DFT results

1. Zr4KSe8 (R-3m, no. 166): r2SCAN meta-GGA net magnetic moment μ 0.00 μ_B/atom
2. NbTlB2O6 (Pna21, no. 33): r2SCAN meta-GGA net magnetic moment μ 0.00 μ_B/atom
3. hexagonal tungsten disilicide (P6222, no. 180): DFT (PBEsol) net magnetic moment μ 0.00 μ_B/atom
4. ZnPdF6 (R-3): rev-vdW-DF2 net magnetic moment μ 0.00 μ_B/atom
5. Mo2ScRbO8 (P-3m1, no. 164): r2SCAN+rVV10 net magnetic moment μ 0.00 μ_B/atom
6. VY3O6 (R-3, no. 148): r2SCAN+U+rVV10 (remark: the magnetic order is undecided) net magnetic moment μ 0.00 μ_B/atom
7. perovskite MnVO3 (Pnma): r2SCAN meta-GGA (remark: the magnetic order is undecided) net magnetic moment μ 1.20 μ_B/atom
8. Sn6NiPr2 (Amm2, no. 38): r2SCAN meta-GGA (remark: 4f moments left out) net magnetic moment μ 0.00 μ_B/atom